Computed values

When ScInS3 (Cmc21) is calculated with DFT (r2SCAN), the average volume per atom is 24.1 Å^3/atom.